We ran r2SCAN+rVV10 on RbAgThTe₃ in Cmcm, No. 63 and found that its m_h* along a is 0.29 m0, its hole effective mass along the c axis is 1.2 m0 and its b-axis hole mass m_h,b is 4.3 m0.
When CdV2O2F8 in P-1 is calculated with r2SCAN+rVV10, the hole effective mass at 8° from [110] is 3.5 m0, the hole effective mass at 11° from [11̄1̄] is 21 m0 and the hole effective mass at 10° from [011̄] is 42 m0.
We ran r2SCAN+rVV10 on NbSeSCl₂ in P1̄, No. 2 and found that its m_h at 3° to [001] is 1.2 m0, its hole mass 24° off the (010) normal is 4.8 m0 and its effective hole mass m_h along the reciprocal axis a* is 11 m0.
When K3LaCe2S6 in C2/m is calculated with r2SCAN+rVV10, the b-axis hole mass m_h,b is 38 m0 and the m_h* along a is 38 m0.
We ran r2SCAN+rVV10 on PdTe2O5 in C2/c and found that its hole effective mass along the c axis is 1.9 m0 and its b-axis hole mass m_h,b is 3.9 m0.
When KLiSO₄ in Pna2₁, No. 33 is calculated with r²SCAN, the m_h* along a is 8.1 m0, the hole effective mass along the c axis is 12 m0 and the b-axis hole mass m_h,b is 15 m0.
We ran r2SCAN+rVV10 on Ag₂PbSeS in I4cm, No. 108 and found that its hole effective mass in the ab plane is 0.25 m0 and its hole effective mass along the c axis is 2.7 m0.
We ran r2SCAN+rVV10 on C14H14BrFO in P1 and found that its hole effective mass at 4° from the a axis is 4.0 m0 and its effective mass of holes at 12° to the b-axis is 8.5 m0.
When K2LiSrBr5 in Cmc21 is calculated with r2SCAN+rVV10, the hole effective mass along the c axis is 2.1 m0, the m_h* along a is 3.1 m0 and the b-axis hole mass m_h,b is 25 m0.
When Rb₅AuBr₄ in I4/mmm, No. 139 is calculated with r2SCAN+rVV10, the hole effective mass in the ab plane is 1.0 m0.
We ran r²SCAN on Cs₂TiH₄F₁₀ in P2₁/c, No. 14 and found that its b-axis hole mass m_h,b is 18 m0 and its hole effective mass at 11° from the normal to the bc plane is 34 m0.
We ran r2SCAN+rVV10 on C5H9N3O2 in P21/c and found that its m_h* along a is 22 m0.